+1.5% strained F–Si(CH2)–NH–Si–Cl dimer structure by Quantum ESPRESSO (PBE, equivalent core) => Si(2p) core-electron binding energy shift at the right atom 1.36 eV
Si: the Si(001) surface with 1 C and 2 H added, and 2 Si removed, structure 6e1ddb by our DFT code (PBEsol) => energy relative to the starting structure -1.89 eV
α-quartz-type GaAsO4 in P3121 by HSE06 => calculated minimum direct band gap 5.49 eV
Co2ZrGe (cobalt zirconium germanide) in Fm-3m, pair: Ge Zr by PET-OMATPES, in a cluster expansion on structures that the potential relaxed and DFT didn't (remark: or higher) => order–disorder Tc (MLIP cluster expansion) 4000 K, temperature of complete disorder from a cluster expansion fitted to a machine-learned potential 4000 K
ordered Ba0.5Sr0.5O in P4/mmm by r²SCAN => net spin moment 0.00 Bohr magnetons per atom
Be-doped GaSb (10^20.56 cm⁻³) grown at 700 °C with an anion share of 0.9 by HSE (33% exact exchange) defect energies in mass action => log₁₀ of the solute saturation concentration in cm⁻³ 20.23
(0001)-oriented LiIO3 surface in R-3 by r2SCAN+rVV10 => IE (semilocal DFT) 4.88 eV, depth of the conduction band minimum below the vacuum level in semilocal DFT 1.17 eV
Ba-Al-Sn compound BaAl2Sn2 in I4/mmm, (001) surface, alt. termination by r²SCAN => surface formation energy 0.73 J/m^2
AcZnSi in I41md, (110) surface by r²SCAN => E_vac − EF 3.17 eV
K-Li-Bi compound KLi2Bi in Fm-3m, (100) surface by HSE06, with the vacuum from r2SCAN+rVV10 => ionisation energy (IE) of the most stable crystal face calculated with HSE06 2.30 eV, HSE06 electron affinity 0.49 eV
CoSn2TaS8 (cobalt tin tantalum sulfide) in P1 by r2SCAN+rVV10 => V/N 21.1 Å^3/atom
CsIn2F7 in Cmmm by r²SCAN => net spin moment 0.00 Bohr magnetons per atom
Br/Ge2Si3/CH3 at an electron density of 1.2×10¹³ cm⁻² by r²SCAN => bandgap Stark shift 185 meV, capacitance-equivalent thickness t_CET 1.61 nm
Sr2YO2(AsO4) in Cmc21 by PBE => ΔHf -2.61 eV per atom
ordered Ba0.75Ca0.25Tb2PdO5 in I4/m by r²SCAN (remark: 4f levels left out) => calculated bandgap 2.58 eV
Ca2MgWO6 in P21/c by DD-r2SCANH with spin-orbit coupling => energy by which the lowest direct gap exceeds the band gap with the DD-r2SCANH functional 0.04 eV
trirutile-type Li2GeF6 by r²SCAN => mass density 3.66 g/cm3, energy relative to competing phases -72 meV atom⁻¹, cohesive energy 4.34 eV per atom
MgO: MgO with 1 C, 2 O, 1 Ti and 1 H added, and 1 Mg removed, in charge state +1, structure dd87c3 by r²SCAN => energy relative to the starting structure -0.28 eV
Cs2ZnH4 (cesium zinc hydride) in P-3m1 by r2SCAN+rVV10 => V/N 22.2 Å^3/atom
In2AsP with −1% applied strain by HSE with spin-orbit coupling, exact exchange interpolated by composition => energy offset of the lowest satellite valley (X or L) 0.936 eV
Sc-Zr-Al compound Sc2ZrAl in I4/mmm by PBE => net spin moment 0.00 Bohr magnetons per atom
RbNa2BaH5 (rubidium sodium barium hydride) in C2 by r²SCAN => V/N 19.1 Å^3/atom
Ba2Pd6Sb in C2/m, interstitial H by r²SCAN => single-atom hydrogen binding energy in the host 0.60 eV, volume change on inserting one H atom 4.6 Å³, change in total magnetic moment of the cell on adding one H atom 0.00 μB
Ni4KH2Se2 in Cmmm by PBE => net spin moment 0.00 Bohr magnetons per atom
Pd4As3Se5 in R3 by r²SCAN => ΔHf -0.35 eV per atom
copper alloyed with 0.072% titanium (Σ5(100) twist GBs, grain size d = 120 nm) by PBE => activation energy for host-metal diffusion in the solute-covered grain boundary 1.09 eV, energy of the segregated relative to the unsegregated state -0.399 eV
Ga-doped (10^20 cm⁻³) GeSi with x_Si = 50% and a growth temperature of 700 °C by VASP (PBEsol with hybrid band edges) (remark: in holes, at the solubility limit) => log10 of the doping limit in cm⁻³ 19.88
LiZnVO4 (lithium zinc vanadium oxide) in P4122 by r²SCAN => mass density 4.43 g/cm3, energy relative to competing phases 21 meV atom⁻¹, cohesive energy 5.03 eV per atom; vs experiment: LiZnVO4 (spinel, Fd-3m): density = 4.34 g/cm³ (high-pressure spinel form, X-ray density)
LaAgC in C2/m by r2SCAN+rVV10 => mass density 6.46 g/cm3, energy relative to competing phases 138 meV atom⁻¹, cohesive energy 5.21 eV per atom, total DOS at the Fermi energy 0.38 per eV per atom
defect configuration 688733 of polar orthorhombic HfO2 in charge state −2, formed by introducing 1 lanthanum, 1 oxygen and 1 tantalum atoms and removing 2 hafnium by our DFT code (PBEsol) => energy relative to the starting structure -0.25 eV
(CH3)(SiH3)NH molecule on a silicon–germanium dimer of the (100) face of silicon by CCSD(T) embedded in MP2 => binding energy for molecular adsorption 1.46 eV, hydrogen transfer barrier 0.754 eV, Eb (dissociated molecule) 2.57 eV, exothermicity of the dissociation step 1.11 eV
H/Si2Ge2/CH3 slab with −3% strain and hole doping of 16.5×10¹² cm⁻² by VASP (PBE, rigid bands) => bandgap Stark shift -125 meV